First-principles data

Q: What does LAK + Boltzmann transport with a constant mean free path give for Ca2Pt2Ge (space group C2/c) (r2SCAN structure, axes b < c < a) (remark: not checked against measurements)?
A: The [ρ(B) − ρ(0)]/ρ(0) (orbital, B ⊥ J, mean of three axes, Bλ = 100 T nm) is 1.9 %, the [ρ(B) − ρ(0)]/ρ(0) (orbital, B ⊥ J, mean of three axes, Bλ = 1000 T nm) is 52 %, the longitudinal orbital MR ratio [ρ(B) − ρ(0)]/ρ(0) at Bℓ = 100 T nm, three-axis mean is 1.2 % and the longitudinal orbital MR ratio [ρ(B) − ρ(0)]/ρ(0) at Bℓ = 1000 T nm, three-axis mean is 31 %.

Task: estimate the scalar-relativistic LDA result for an isolated system of one neutral vanadium atom and one neutral krypton atom (lowest electronic state found, relative to the separate atoms) (remark: not checked against measurements).
Answer: V(r = 0.6 Å) 796.5 eV, V(r = 0.7 Å) 487.4 eV, V(r = 0.8 Å) 304.6 eV, V(r = 0.9 Å) 191.2 eV, V(r = 1 Å) 122.7 eV and V(r = 1.1 Å) 80.47 eV